amorphous SiN:H containing 20 at.% hydrogen (modeled as Si44N62H26), reaction Si-H + H2S → Si-SH + H2 of one molecule with one Si-H bond, local environment of one 1.48 Å bond selected for low product-state energy: target Si linked to 1 H and 3 N, outgoing H to 1 Si
functional: r2SCAN+rVV10
remark: this method missed its lab check on reaction energies; the glass is a bond-switching model
reaction free energy ΔG (T = 25 °C, p = 1 bar for each gas, byproduct desorbed into the gas): -0.89 eV
reaction free energy ΔG (T = 400 °C, p = 1 bar for each gas, byproduct desorbed into the gas): -0.77 eV
reaction free energy ΔG (T = 900 °C, p = 1 bar for each gas, byproduct desorbed into the gas): -0.67 eV

H-containing amorphous SiOCN (11 at.% H, simulated as Si40O40N18C10H14), reaction Si-C + NH3 → Si-NH2 + H-C of one molecule with one Si-C bond, scission of a representative 1.84 Å bond, with 1 O and 3 C around the attacked silicon and 2 H and 2 Si around the leaving carbon, whose other bonds lie 105°, 109° and 114° from it
functional: r2SCAN+rVV10
remark: this method missed its lab check on reaction energies; the glass is a bond-switching model
free energy change of the reaction at 25 °C with every gaseous species at 1 bar: 1.03 eV
free energy change of the reaction at 400 °C with every gaseous species at 1 bar: 1.64 eV
free energy change of the reaction at 900 °C with every gaseous species at 1 bar: 2.41 eV